Calculated properties

PBE predicts that a neutral Ti vacancy in Ti6AgAu [Fm-3m] (32-atom cell) has an average displacement of first-nearest-neighbor atoms away from the defect site of -0.051 Å and a maximum change in position of a host atom of 0.098 Å. r2SCAN0+D4 predicts that a Si_Mg[0] center in akimotoite (magnesium metasilicate) (40-atom host supercell) has a calculated gap between the highest occupied and lowest unoccupied levels of 5.272 eV. r2SCAN+D3(BJ) gives a 2D form of AsBiIn2 [No. 99] (3-layer-thick film) a cleaving energy of 0.6 J/m^2. SevenNet-l3i5 (machine-learned potential) gives ordered Si1.5Ge0.5C [No. 44] a Hill shear modulus of 71.64 GPa, a Young's modulus E in the Hill approximation of 178.8 GPa, a VRH Poisson's ratio of 0.248, a Vickers hardness HV from an empirical formula of 10.82 GPa, an isotropic aggregate VP of 7.637 km/s and a S-wave velocity of the polycrystalline material of 4.420 km/s. PBE+D3(BJ) gives a neutral In vacancy (next to 1 Ga and 3 S) in In3GaSe2S2 [R3m] (32-atom cell, from the pure elements) an E_form of 3.3 eV. PBE predicts that the (001) surface of Ni2Ge [Pnma] (3.6 Å film) has a work function of 4.5 eV. PBEsol gives TiSO [Cmmm] an atomic volume of 14 A^3/atom. MACE-MPA-0 (machine-learned potential) predicts that an O_N center (site 3 of 4) in N6NbTa5 [No. 25] (substituted fraction x = 1/12) has a substitutional energy of -0.3 eV.